First-principles data

At the rev-vdW-DF2 level, SiH₂Cl adsorbed on the Ru/Si-terminated (110) facet of RuSi with CsCl-type structure at an F precoverage of 12.3 per nm² (supercell area of 0.97 nm²) (remark: the surface itself rearranges; the layer rearranges into a lower form than its reference; an adsorbed state may be short-lived; the layer has a lower arrangement that the search missed; may include a further rebuilding of the surface) shows a shortest Si–Ru bond length between adsorbate and surface of 2.36 angstrom, a shortest H–Ru bond length between adsorbate and surface of 1.67 angstrom, a longest Si–H bond in the adsorbed species of 1.78 angstrom and a Si–Cl bond length in the adsorbate of 2.09 angstrom.